Computed values

corundum-type Ga<sub>2</sub>O<sub>3</sub>, carriers: electrons / PBEsol, with the gap widened to HSE06's / ion-clamped dielectric constant (E<sub>g</sub> increased to the HSE06 value) 3.9 / total (electronic + ionic) dielectric constant with the gap shifted to that of HSE06 14.5
MgSnN<sub>2</sub> (space group R-3m, no. 166), carriers: electrons / PBEsol, with the gap widened to HSE06's / ion-clamped dielectric constant (E<sub>g</sub> increased to the HSE06 value) 6.0 / total (electronic + ionic) dielectric constant with the gap shifted to that of HSE06 21.6
α-GeTe (space group R3m), carriers: holes / PBEsol, with the gap widened to HSE06's / ion-clamped dielectric constant (E<sub>g</sub> increased to the HSE06 value) 30.6 / total (electronic + ionic) dielectric constant with the gap shifted to that of HSE06 62.7
CaPo (space group Fm-3m), carriers: electrons / PBEsol, with the gap widened to HSE06's / ion-clamped dielectric constant (E<sub>g</sub> increased to the HSE06 value) 7.0 / total (electronic + ionic) dielectric constant with the gap shifted to that of HSE06 13.3
BeGeN<sub>2</sub> (space group P-4m2, no. 115), carriers: electrons / PBEsol, with the gap widened to HSE06's / ion-clamped dielectric constant (E<sub>g</sub> increased to the HSE06 value) 4.8 / total (electronic + ionic) dielectric constant with the gap shifted to that of HSE06 9.2
Cd<sub>4</sub>BeTe<sub>5</sub> (space group I-4, no. 82) / PBEsol, with the gap widened to HSE06's / ion-clamped dielectric constant (E<sub>g</sub> increased to the HSE06 value) 7.2 / total (electronic + ionic) dielectric constant with the gap shifted to that of HSE06 10.2
ZnGa<sub>2</sub>SiSb<sub>4</sub> (space group I-42m, no. 121), carriers: both / PBEsol, with the gap widened to HSE06's / ion-clamped dielectric constant (E<sub>g</sub> increased to the HSE06 value) 13.7 / total (electronic + ionic) dielectric constant with the gap shifted to that of HSE06 14.6
Li<sub>4</sub>In<sub>3</sub>AlSi<sub>4</sub> (space group P-43m, no. 215), carriers: holes / PBEsol, with the gap widened to HSE06's / ion-clamped dielectric constant (E<sub>g</sub> increased to the HSE06 value) 18.1 / total (electronic + ionic) dielectric constant with the gap shifted to that of HSE06 23.1
Cd<sub>2</sub>InAsS<sub>2</sub> (space group Imm2, no. 44), carriers: electrons / PBEsol, with the gap widened to HSE06's / ion-clamped dielectric constant (E<sub>g</sub> increased to the HSE06 value) 7.2 / total (electronic + ionic) dielectric constant with the gap shifted to that of HSE06 11.4
BaO (space group P63/mmc), carriers: electrons / PBEsol, with the gap widened to HSE06's / ion-clamped dielectric constant (E<sub>g</sub> increased to the HSE06 value) 3.3 / total (electronic + ionic) dielectric constant with the gap shifted to that of HSE06 38.0
body-centered tetragonal BN, carriers: holes / PBEsol, with the gap widened to HSE06's / ion-clamped dielectric constant (E<sub>g</sub> increased to the HSE06 value) 4.1 / total (electronic + ionic) dielectric constant with the gap shifted to that of HSE06 6.6
Mg<sub>3</sub>TeO<sub>6</sub> (space group R3, no. 146), carriers: electrons / PBEsol, with the gap widened to HSE06's / ion-clamped dielectric constant (E<sub>g</sub> increased to the HSE06 value) 3.1 / total (electronic + ionic) dielectric constant with the gap shifted to that of HSE06 8.9
BiSbS<sub>3</sub> (space group Pnma, no. 62) / PBEsol, with the gap widened to HSE06's / ion-clamped dielectric constant (E<sub>g</sub> increased to the HSE06 value) 11.9 / total (electronic + ionic) dielectric constant with the gap shifted to that of HSE06 70.1
AgIn5Se8 (space group P-42m) / PBEsol, with the gap widened to HSE06's / ion-clamped dielectric constant (E<sub>g</sub> increased to the HSE06 value) 7.1 / total (electronic + ionic) dielectric constant with the gap shifted to that of HSE06 10.9
Mg<sub>5</sub>CdS<sub>6</sub> (space group C2/m, no. 12) / PBEsol, with the gap widened to HSE06's / ion-clamped dielectric constant (E<sub>g</sub> increased to the HSE06 value) 5.3 / total (electronic + ionic) dielectric constant with the gap shifted to that of HSE06 17.4
2H-SnS<sub>2</sub>, carriers: electrons / PBEsol, with the gap widened to HSE06's / ion-clamped dielectric constant (E<sub>g</sub> increased to the HSE06 value) 7.1 / total (electronic + ionic) dielectric constant with the gap shifted to that of HSE06 13.7